GeTeSe in P1, #1
functional: r2SCAN+rVV10
c$_v$ at 298 K: 0.255 J g⁻¹ K⁻¹

Co$_2$K$_3$F$_7$ in C2, #5
functional: r2SCAN+U
c$_v$ at 298 K: 0.731 J g⁻¹ K⁻¹

Er$_2$Se$_3$O$_9$ in P$\bar{1}$, #2
functional: r2SCAN
c$_v$ at 298 K: 0.374 J g⁻¹ K⁻¹

YK$_3$F$_6$ in P2$_1$/c, #14
functional: r2SCAN
c$_v$ at 298 K: 0.710 J g⁻¹ K⁻¹

FeCs$_4$O$_3$ in P$\bar{1}$, #2
functional: r2SCAN+U+rVV10
c$_v$ at 298 K: 0.289 J g⁻¹ K⁻¹

HgAg$_2$SiSeS$_3$ in Cm, #8
functional: r2SCAN
c$_v$ at 298 K: 0.293 J g⁻¹ K⁻¹

Sc$_2$S$_3$ in Fddd, #70
functional: r2SCAN
c$_v$ at 298 K: 0.600 J g⁻¹ K⁻¹

Au$_2$O$_3$ in Fdd2, #43
functional: r2SCAN
c$_v$ at 298 K: 0.214 J g⁻¹ K⁻¹